{"formula": "hexagonal AgAu5", "sg": "P-6m2", "case": "substitutional zinc impurity at the silver site, site fraction 1/4", "xc": "r²SCAN", "length of lattice vector a [Å]": 2.897, "c-axis lattice parameter [Å]": 14.37, "mean dopant-site bond length (CN = 12) [Å]": 2.865, "ΔV_atom/V_atom [%]": -0.876}
{"formula": "CaRhGa3", "sg": "I4mm", "xc": "r²SCAN", "length of lattice vector a [Å]": 4.227, "c-axis lattice parameter [Å]": 10.66}
{"formula": "RbScGeBr6", "sg": "P312", "case": "In substituting for Sc, 1 in 6", "xc": "r²SCAN", "length of lattice vector a [Å]": 7.088, "c-axis lattice parameter [Å]": 7.605, "mean dopant-site bond length (CN = 6) [Å]": 2.698, "ΔV_atom/V_atom [%]": 0.298}
{"formula": "tetragonal Ag2Pd", "sg": "I4/mmm", "xc": "r²SCAN", "length of lattice vector a [Å]": 2.875, "c-axis lattice parameter [Å]": 11.90, "mass per unit volume [g/cc]": 10.88, "average nearest-neighbour interatomic distance [Å]": 2.814, "shortest interatomic distance d_min [Å]": 2.814}
{"formula": "rhombohedral InLi2NaF6", "sg": "R3", "case": "substitutional magnesium impurity at the lithium site (site 1 of 2), site fraction 1/8", "xc": "r²SCAN", "length of lattice vector a [Å]": 5.329, "c-axis lattice parameter [Å]": 14.12, "mean dopant-site bond length (CN = 3) [Å]": 1.944, "ΔV_atom/V_atom [%]": -0.009}
{"formula": "tetragonal Mo2W3Nb", "sg": "P4/mmm", "case": "substitutional vanadium impurity at the tungsten site (next to 8 W), site fraction 1/12", "xc": "r²SCAN", "length of lattice vector a [Å]": 3.171, "c-axis lattice parameter [Å]": 9.549, "mean dopant-site bond length (CN = 8) [Å]": 2.730, "ΔV_atom/V_atom [%]": -0.678}
{"formula": "GeGa2O4", "sg": "Ama2", "case": "Sn substituting for Ga, 1 in 12", "xc": "HSE06", "length of lattice vector a [Å]": 8.217, "unit-cell parameter b [Å]": 10.10, "c-axis lattice parameter [Å]": 5.105, "mean dopant-site bond length (CN = 4) [Å]": 2.083, "ΔV_atom/V_atom [%]": 1.241}
{"formula": "Ba3NiO5", "sg": "I4/mcm", "case": "S substituting for O (next to 6 Ba), 1 in 20", "xc": "r²SCAN", "length of lattice vector a [Å]": 7.425, "c-axis lattice parameter [Å]": 11.58, "mean dopant-site bond length (CN = 6) [Å]": 2.993, "ΔV_atom/V_atom [%]": 4.209}
{"formula": "hexagonal Al5InBa5", "sg": "P-6m2", "case": "substitutional cadmium impurity at the aluminum site (4-fold site), site fraction 1/15", "xc": "r²SCAN", "remark": "doubtful: the cells may differ in a second way, such as a distortion that only some of them made, so their differences needn't come from the stated change", "length of lattice vector a [Å]": 6.163, "c-axis lattice parameter [Å]": 11.23, "mean dopant-site bond length (CN = 4) [Å]": 2.764, "ΔV_atom/V_atom [%]": 1.577}
{"formula": "Ni2AuSn", "sg": "I4/mmm", "case": "As substituting for Sn, 1 in 8", "xc": "PBEsol", "length of lattice vector a [Å]": 5.839, "c-axis lattice parameter [Å]": 6.647, "mean dopant-site bond length (CN = 12) [Å]": 2.643, "ΔV_atom/V_atom [%]": -0.596}
{"formula": "tetragonal AgTi2", "sg": "I4/mmm", "case": "substitutional tantalum impurity at the silver site, site fraction 1/9", "xc": "r²SCAN", "length of lattice vector a [Å]": 2.955, "c-axis lattice parameter [Å]": 11.76, "mean dopant-site bond length (CN = 12) [Å]": 2.914, "ΔV_atom/V_atom [%]": 0.240}
{"formula": "trigonal Zr2C", "sg": "P-3m1", "case": "substitutional titanium impurity at the zirconium site, 25% Ti doping", "xc": "r²SCAN", "length of lattice vector a [Å]": 3.273, "c-axis lattice parameter [Å]": 5.323, "mean dopant-site bond length (CN = 3) [Å]": 2.164, "ΔV_atom/V_atom [%]": -5.801}
{"formula": "VIrCo", "sg": "P63/mmc", "case": "Pt substituting for Co, 1 in 12", "xc": "r²SCAN", "length of lattice vector a [Å]": 4.062, "c-axis lattice parameter [Å]": 5.239, "mean dopant-site bond length (CN = 11) [Å]": 2.652, "ΔV_atom/V_atom [%]": 1.476}
{"formula": "ScTiAl6", "sg": "P4/mmm", "xc": "r²SCAN", "length of lattice vector a [Å]": 4.024, "c-axis lattice parameter [Å]": 8.026}
{"formula": "Mg2Au9", "sg": "P-1", "xc": "r²SCAN", "length of lattice vector a [Å]": 4.095, "unit-cell parameter b [Å]": 6.520, "c-axis lattice parameter [Å]": 7.710}
{"formula": "cubic NpTe", "sg": "Fm-3m", "case": "substitutional yttrium impurity at the neptunium site, site fraction 1/16", "xc": "PBEsol", "length of lattice vector a [Å]": 6.098, "mean dopant-site bond length (CN = 6) [Å]": 3.049, "ΔV_atom/V_atom [%]": -0.049}
{"formula": "tetragonal TiRb2Cl4Br2", "sg": "I4/mmm", "xc": "HSE06", "length of lattice vector a [Å]": 7.320, "c-axis lattice parameter [Å]": 10.43}
{"formula": "tetragonal Ga2Cu2Eu", "sg": "P4/nmm", "xc": "PBEsol", "remark": "doubtful: the k-mesh, or the interpolation on it, may be too coarse", "length of lattice vector a [Å]": 4.176, "c-axis lattice parameter [Å]": 9.957}
{"formula": "trigonal Al2Ti8C3N3", "sg": "P-3m1", "case": "substitutional oxygen impurity at the nitrogen site (site 2 of 2), 16.7% O doping", "xc": "r²SCAN", "length of lattice vector a [Å]": 3.032, "c-axis lattice parameter [Å]": 23.45, "mean dopant-site bond length (CN = 6) [Å]": 2.145, "ΔV_atom/V_atom [%]": 0.104}
{"formula": "Heusler InCu2Gd", "xc": "PBEsol", "length of lattice vector a [Å]": 6.572, "mass per unit volume [g/cc]": 9.342, "average nearest-neighbour interatomic distance [Å]": 2.846, "shortest interatomic distance d_min [Å]": 2.846, "expt.": "a = 6.641 Å (MnCu2Al type)"}
{"formula": "tetragonal Cu3CoTi4", "sg": "P4mm", "case": "substitutional silver impurity at the copper site (next to 2 Co, 6 Cu and 6 Ti), site fraction 1/12", "xc": "r²SCAN", "length of lattice vector a [Å]": 4.326, "c-axis lattice parameter [Å]": 5.994, "mean dopant-site bond length (CN = 14) [Å]": 2.824, "ΔV_atom/V_atom [%]": 1.321}
{"formula": "Hf2NiSi3", "sg": "Fmmm", "case": "Ge substituting for Si (site 1 of 2), 1 in 18", "xc": "r²SCAN", "length of lattice vector a [Å]": 7.256, "unit-cell parameter b [Å]": 7.682, "c-axis lattice parameter [Å]": 13.30, "mean dopant-site bond length (CN = 3) [Å]": 2.286, "ΔV_atom/V_atom [%]": 0.439}
{"formula": "LaAgInGa", "sg": "F-43m", "xc": "r²SCAN", "length of lattice vector a [Å]": 7.188, "mass per unit volume [g/cc]": 7.713, "average nearest-neighbour interatomic distance [Å]": 3.113, "shortest interatomic distance d_min [Å]": 3.113}
{"formula": "cubic PdLaSi", "sg": "P2_13", "case": "substitutional barium impurity at the lanthanum site, 25% Ba doping", "xc": "r²SCAN", "length of lattice vector a [Å]": 6.518, "mean dopant-site bond length (CN = 20) [Å]": 3.669, "ΔV_atom/V_atom [%]": 2.276}